DFT results

| Crystal | Space group | Case | Method | Result |
|---|---|---|---|---|
| CuCdGaS3 | I-42d | - | a fit to the RPA's screening (on r2SCAN's bands) | range-separation parameter of the model dielectric function 1.26 Å⁻¹ |
| Zn₂NiSeO₆ | C2/c, #15 | - | r2SCAN+U | ΔHf -1.24 eV per atom |
| Ca₃NiZr₄(AsO₄)₈ | Fmm2, #42 | - | B3LYP | ΔHf -2.21 eV per atom |
| CaZrN₂ | I4₁/amd, #141 | - | DFT-HSE06 | calculated direct band gap 0.94 eV; calculated band gap with SOC 0.92 eV |
| TaPd | P4/nmm | - | DFT-r2SCAN | ΔHf -0.37 eV per atom |
| Zr₆AlTe₂ | P6̄2m, #189 | - | DFT-PBEsol | magnetic moment per atom 0.00 μB per atom |
| BiIrO₄ | P2₁/c, #14 | - | r2SCAN, harmonic | lowest optical phonon frequency ω_opt(Γ) in r2SCAN (< 0 if imaginary) 58 cm⁻¹; largest vibrational wavenumber at the Brillouin-zone centre (r2SCAN, LO shift omitted) 674 cm⁻¹; ω_min at cell-doubling q-points (r2SCAN, negative if imaginary) -8 cm⁻¹; phonon cutoff frequency from r2SCAN 676 cm⁻¹ |
| La₄Ir₆O₁₉ | I23, #197 | (100) slab | DFT-r2SCAN | work function Φ 4.98 eV |